DFT results

compound & symmetry & case & theory & remark & isotropic ⁹³Nb hyperfine coupling a [MHz] & axial ⁹³Nb hyperfine coupling b (A∥ = a + 2b) [MHz] \\
\hline
monoclinic ZrO$_{2}$ & - & C replacing O next to Nb replacing Zr, charge 0, spin 1/2, on the O site with 4 Zr at a mean 2.21 Å, about C1 symmetry, nucleus: Nb with 6 O at 1.94 to 2.33 Å and 1 C at 2.01 Å, part of the defect, 2.01 Å from the atom with the most spin & hybrid DFT (HSE06) & transition-metal guests' couplings missed their lab check; this charge is never the stable one & -35.4 & 5.17 \\
monoclinic HfO$_{2}$ & P2$_{1}$/c, #14 & Lu replacing Hf next to Nb replacing Hf, charge +1, spin 1/2, about C1 symmetry, nucleus: Nb with 7 O at 1.89 to 2.25 Å, part of the defect, 3.7 Å from the atom with the most spin & PBEsol on HSE06 geometries & transition-metal guests' couplings missed their lab check & -3.08 & 0.19 \\